Calculated properties

PBEsol run on Co₂TaSi₃ in P4̄m2, no. 115 finished: B0 = 198 GPa
PBEsol run on SrGaTaO₅ in C2/c, no. 15 finished: B0 = 112 GPa
PET-OMat-S (machine-learned potential) run on AuCu₂Sn in I4̄m2, no. 119 finished: B0 = 103 GPa
PET-MAD-S 1.6 (machine-learned potential) run on CdBeSSe in P3m1, no. 156 finished: B0 = 64 GPa
PBEsol run on SrNi2F6 in P-31m finished: B0 = 78 GPa
PET-OMAD-S (machine-learned potential) run on CaAs₂ in P2₁/m, no. 11 finished: B0 = 52 GPa
PET-OMAD-S (machine-learned potential) run on Cu3VS3Te in R3m finished: B0 = 46 GPa
LDA run on AgInSnTe₄ in I4̄, no. 82 finished: B0 = 33 GPa